First-principles data

monoclinic ordered WSe1.5Te0.5 [No. 11] by HSEsol (remark: doubtful: it includes the strain energy of another functional's geometry) -> ΔE vs. Pmn21 order -0.230 meV per atom
monoclinic Cu3PS4 [No. 4] by rSCAN (remark: doubtful: it includes the strain energy of another functional's geometry) -> ΔE vs. Pmn21 order 134.2 meV per atom
orthorhombic O4TaY [No. 51] by PET-OMAD-S (machine-learned potential) -> ΔE vs. Pmn21 order 165.2 meV per atom
monoclinic ordered SnS0.5Se0.5 [No. 11] by revPBE+SOC (remark: doubtful: it includes the strain energy of another functional's geometry) -> ΔE vs. Pmn21 order 0.075 meV per atom
monoclinic ordered Sn0.5Ge0.5S [No. 9] by r2SCAN+rVV10 (remark: doubtful: it includes the strain energy of another functional's geometry) -> ΔE vs. Pmn21 order -6.805 meV per atom